Calculated properties

r2SCAN with half a core hole gives an O atom (neighbours Zn at 2.07 Å (which has 5 O), In at 2.08 Å (5 O), In at 2.10 Å (6 O), In at 2.20 Å (6 O)) in a-InZnO (In:Zn = 5:1) (undefected host, quenched structure no. 1, broadening width 1 eV, energies corrected to reproduce the experimental peak in ZnO) (remark: such values missed their lab check; a learned potential made the glass) an onset of the O K-edge absorption (where the cross-section reaches 0.25 Mb) of 531.33 eV, a centroid of the O K-edge absorption (over 528 to 548 eV) of 538.92 eV, a peak energy of the O K-edge absorption (1st of 3 peaks) of 533.0 eV, a peak energy of the O K-edge absorption (2nd of 3 peaks) of 538.8 eV and a peak energy of the O K-edge absorption (3rd of 3 peaks) of 540.5 eV.